| crystal | space group | system | method | remark | lattice thermal conductivity within one 100 nm grain (a) [W/(m K)] | lattice thermal conductivity within one 100 nm grain (b) [W/(m K)] | lattice thermal conductivity within one 100 nm grain (c) [W/(m K)] |
|---|---|---|---|---|---|---|---|
| Mg2OS | Pmmn | temp. 600 K | DFT-r2SCAN | - | 3.4 | 5.5 | 2.4 |
| Cu2ZnSiSe2S2 | Fmm2 | temp. 300 K | DFT-r2SCAN | - | 2.8 | 2.9 | 2.2 |
| Mn2PtS6 | C2/m | temp. 300 K | r2SCAN+rVV10 | - | 6.4 | 32 | 5.0 |
| BaCaPb | Pnma | temp. 600 K | DFT-r2SCAN | - | 0.56 | 0.79 | 0.61 |
| I-Cu2WS4 | I-42m | temp. 600 K | r2SCAN+rVV10 | - | 3.4 | 3.4 | 0.51 |
| SrAlSiN3 | P21 | at 600 K | DFT-r2SCAN | - | 5.2 | 5.2 | 5.0 |
| MnCr(PO4)2 | P21/m | temp. 600 K | r2SCAN+U | - | 3.6 | 3.9 | 3.5 |
| Cs3Fe2F9 | P63/mmc | temp. 300 K | r2SCAN+U | - | 0.73 | 0.73 | 0.88 |
| AlCrSe3 | Pnma | temp. 600 K | DFT-r2SCAN | - | 1.5 | 7.9 | 1.6 |
| Ba2MnHfSe5 | Cmc21 | temp. 300 K | r2SCAN+rVV10 | - | 1.6 | 0.53 | 0.66 |
| Tl2Hg3S4 | C2/c | at 300 K | r2SCAN+rVV10 | - | 0.45 | 0.53 | 0.39 |
| Na2CoSe2 | Ibam | temp. 300 K | DFT-r2SCAN | - | 1.1 | 0.68 | 1.2 |
| BaP3 | C2/m | temp. 300 K | r2SCAN+rVV10 | - | 1.7 | 1.6 | 2.2 |
| Cr(PO4)F | C2/c | temp. 300 K | r2SCAN+U | - | 5.4 | 5.1 | 6.1 |
| ScGaO3 | P63cm | temp. 300 K | DFT-r2SCAN | - | 7.6 | 7.6 | 7.4 |
| LaMnO4 | I41/amd | temp. 600 K | r2SCAN+U | - | 2.9 | 2.9 | 4.1 |
| LaMnOSe2 | C2/m | temp. 600 K | DFT-r2SCAN | metallic, and in good metals electrons carry most of the heat; the lattice part leaves out scattering by electrons, so may be too high | 1.6 | 1.7 | 1.2 |
| Ba2SrS3 | P-3m1 | temp. 600 K | r2SCAN+rVV10 | - | 1.7 | 1.7 | 1.6 |
| barbosalite (Fe3(PO4)2(OH)2) | - | temp. 600 K | r2SCAN+U | - | 2.1 | 2.0 | 1.5 |
| InGeSe3 | P-31m | temp. 300 K | r2SCAN+rVV10 | - | 2.9 | 2.9 | 0.62 |
| Cu2CdSiSe4 | I-42m | at 300 K | DFT-r2SCAN | - | 1.7 | 1.7 | 1.3 |
| RbLiZn2O3 | P42/mnm | temp. 300 K | DFT-r2SCAN | - | 1.8 | 1.8 | 4.7 |
| Ba4As2S | I-42d | temp. 300 K | r2SCAN+rVV10 | - | 0.83 | 0.83 | 0.86 |
| Mn2VSe6 | C2/m | at 300 K | r2SCAN+rVV10 | metallic, and in good metals electrons carry most of the heat; the lattice part leaves out scattering by electrons, so may be too high | 2.1 | 6.1 | 1.8 |